crystal  space group  system  theory  E_vac − EF [eV]
Nb4SiC3 MAX phase  -  (10-10)-oriented surface  r²SCAN  3.79
LiAlGe  F-43m, cubic  (110)-oriented surface  r²SCAN  3.84
ScCo2In  Fm-3m, cubic  (110)-oriented surface  r²SCAN  4.27
Na2Sr2N  P-3m1, trigonal  (01-14)-oriented surface  r²SCAN  2.54
PdZn  Cmmm  (100) surface  r²SCAN  4.71
famatinite Cu3SbS4  -  (102)-oriented surface  r²SCAN  5.38
NbVN  P4/nmm, tetragonal  (001)-oriented surface  PBEsol  3.08
Ti2CBr2  P-3m1, trigonal  (0001)-oriented surface  r2SCAN+D4  4.34
BaAg8  Cmmm, orthorhombic  (010)-oriented surface  r²SCAN  2.19
HfTaNi  P4/mbm, tetragonal  (111)-oriented surface, without spin polarization  r²SCAN  4.00
CsBa2Ir  Cmcm, orthorhombic  (041)-oriented surface  r2SCAN+rVV10  2.19
BiIrTe6  R-3  (11-20) surface  r²SCAN  5.26
Mg5In2Ga  I4/mcm  (001) surface  LDA  3.90
ZnGaAl2  P4/mmm, tetragonal  (311)-oriented surface  r2SCAN+rVV10  4.34
YB2C4  Cmmm, orthorhombic  (001)-oriented surface  r²SCAN  2.48
LaIrSb3  Pbcm, orthorhombic  (101)-oriented surface  r²SCAN  4.18
Sr2N  R-3m, rhombohedral  (10-17)-oriented surface  r²SCAN  2.31
MoTc4Si3  Cmcm, orthorhombic  (001)-oriented surface  r²SCAN  4.21
TaW2Si6  C222, orthorhombic  (001)-oriented surface  r²SCAN  4.46
DyNiB4  I4/mmm, tetragonal  (111)-oriented surface, without spin polarization  r²SCAN  4.24
LaSiSb  Cmcm, orthorhombic  (150)-oriented surface  r²SCAN  3.72
Si13As9  P2/m  (101) surface  r²SCAN  5.02
B2 RhAl  -  (211)-oriented surface  PBEsol  4.68
PtGeTe  Pca21  (010) surface  r2SCAN+rVV10  5.09